formula	space group	system	theory	result
Ti₂AlSi	P4/mmm, No. 123	-	r²SCAN	formation energy from the elements -0.5 eV per atom
AlGa	R-3m, No. 166	-	PBEsol+SOC	cell volume per atom 17 Å3/atom
SrBaF₄	R-3m, No. 166	-	GGA-PBEsol	arithmetic mean of the Voigt and Reuss shear moduli 28.75 GPa; Hill Young's modulus E_H 75.53 GPa; elastic modulus C11 103.2 GPa; elastic modulus C12 49.14 GPa; elastic modulus C13 48.98 GPa
Ca2AlGaNb2O10	C2	-	GGA-PBEsol	formation energy from the elements -2.8 eV per atom
MoPd₄	I4/m, No. 87	-	r2SCAN-L	cell volume per atom 15 Å3/atom
Ga2Se2Te	I41md	-	r²SCAN	ε(0) 9
BeCdZn₂Se₄	Cm, No. 8	-	r²SCAN	lowest optical-branch frequency at the BZ center (negative for an imaginary mode) 46.65 cm^-1; orientationally averaged electronic relative permittivity ε_r,∞ 6.245; orientationally averaged refractive index in the long-wavelength limit 2.499
MgCaO₂	R-3m, No. 166	-0.8% biaxial strain in the (0001) plane	r2SCAN+D3(BJ)	lowest optical-branch frequency at the BZ center (negative for an imaginary mode) 222.7 cm^-1; orientationally averaged electronic relative permittivity ε_r,∞ 3.383; orientationally averaged refractive index in the long-wavelength limit 1.839; double refraction (n_e − n_o) 0.005